First-principles data

crystal & space group & system & method & remark & result \\
\hline
Ho$_2$Si$_2$O$_7$ & P2$_1$/c & $\mathrm{F_{O}}$ center & r2SCAN, against HSE06's band edges & 4f levels left out & donor ionisation energy (E$_C$ − E$_D$) 2.15 eV; acceptor ionization energy 4.73 eV; depth of the deepest fluorine defect level 2.15 eV \\
MgZn$_2$Be$_2$Te$_5$ & C2 & $\mathrm{H_{i}}$ center & r2SCAN, against HSE06's band edges & - & donor ionisation energy (E$_C$ − E$_D$) 1.98 eV; acceptor ionization energy 0.93 eV; depth ΔE of the deepest defect level from the closer of E$_c$ and E$_v$ 0.93 eV; ΔE$_{form}$(H_i, q = +1) at the VBM 1.08 eV \\
β-monocalcium silicate & P$\bar{1}$ & $\mathrm{H_{i}}$ center & r2SCAN, against HSE06's band edges & - & donor ionisation energy (E$_C$ − E$_D$) 2.19 eV; acceptor ionization energy 4.47 eV; depth ΔE of the deepest defect level from the closer of E$_c$ and E$_v$ 2.19 eV; H⁺ interstitial formation energy at the top of the valence band (chemical potential from H$_2$ gas) -2.26 eV \\
RbAlTiO$_4$ & Pna2$_1$ & $\mathrm{H_{i}}$ center & r2SCAN, against HSE06's band edges & - & donor ionisation energy (E$_C$ − E$_D$) 1.64 eV; acceptor ionization energy 4.51 eV; depth ΔE of the deepest defect level from the closer of E$_c$ and E$_v$ 1.64 eV; H⁺ interstitial formation energy at the top of the valence band (chemical potential from H$_2$ gas) -2.35 eV \\
GaAl(BO$_3$)$_2$ & R$\bar{3}$ & $\mathrm{Cl_{i}}$ center & r2SCAN+rVV10, against HSE06's band edges & - & donor ionisation energy (E$_C$ − E$_D$) 3.75 eV; acceptor ionization energy 3.40 eV; depth ΔE of the deepest defect level from the closer of E$_c$ and E$_v$ 3.40 eV \\
YZnAsO & P4/nmm & $\mathrm{H_{i}}$ center & r2SCAN, against HSE06's band edges & - & donor ionisation energy (E$_C$ − E$_D$) 1.15 eV; acceptor ionization energy 0.64 eV; depth ΔE of the deepest defect level from the closer of E$_c$ and E$_v$ 0.64 eV; ΔE$_{form}$(H_i, q = +1) at the VBM 1.42 eV \\
Hf$_3$Zr$_3$Ta$_2$O$_6$N$_2$S$_8$ & P1 & $\mathrm{N_{O}}$ center & r2SCAN, against HSE06's band edges & - & donor ionisation energy (E$_C$ − E$_D$) 2.25 eV; acceptor ionization energy 0.84 eV; depth ΔE of the deepest defect level from the closer of E$_c$ and E$_v$ 0.84 eV; defect emission peak energy 2.13 eV; classical energy barrier to non-radiative capture at the defect 2.51 eV \\
Sn$_2$SeI$_2$ & R$\bar{3}$m & $\mathrm{H_{i}}$ center & r2SCAN+rVV10, against HSE06's band edges & - & donor ionisation energy (E$_C$ − E$_D$) 0.77 eV; acceptor ionization energy 0.31 eV; depth ΔE of the deepest defect level from the closer of E$_c$ and E$_v$ 0.31 eV; ΔE$_{form}$(H_i, q = +1) at the VBM 1.39 eV \\
Cu$_2$HgGeSeS$_3$ & Cm & $\mathrm{H_{i}}$ center & a hydrogen-like model (on r2SCAN's band mass) & a hydrogen-like estimate & donor ionisation energy (E$_C$ − E$_D$) 0.01 eV; depth ΔE of the deepest defect level from the closer of E$_c$ and E$_v$ 0.01 eV \\
neodymium aluminum oxide perovskite & R$\bar{3}$c & $\mathrm{Li_{i}}$ center & r2SCAN, against HSE06's band edges & 4f levels left out & donor ionisation energy (E$_C$ − E$_D$) 0.86 eV; depth ΔE of the deepest defect level from the closer of E$_c$ and E$_v$ 0.86 eV \\
MgGa$_4$SnTe$_4$I$_4$ & P3m1 & $\mathrm{H_{i}}$ center & r2SCAN+rVV10, against HSE06's band edges & - & donor ionisation energy (E$_C$ − E$_D$) 1.00 eV; acceptor ionization energy 0.30 eV; depth ΔE of the deepest defect level from the closer of E$_c$ and E$_v$ 0.30 eV; H⁺ interstitial formation energy at the top of the valence band (chemical potential from H$_2$ gas) 1.22 eV \\
pure-silica chabazite (silicon(IV) oxide) & R$\bar{3}$m & $\mathrm{Cu_{i}}$ center & r2SCAN, against HSE06's band edges & - & donor ionisation energy (E$_C$ − E$_D$) 2.43 eV; acceptor ionization energy 6.63 eV; depth ΔE of the deepest defect level from the closer of E$_c$ and E$_v$ 2.43 eV \\